DFT results

At the LDA level, FeMo3Al2 (space group P3m1) (remark: not the ground state; doubtful: it includes the strain energy of another functional's geometry) shows an excess enthalpy over a mechanical mixture of P-3m1 Fe2Al and P-3m1 Mo2Al of 95.89 meV per atom.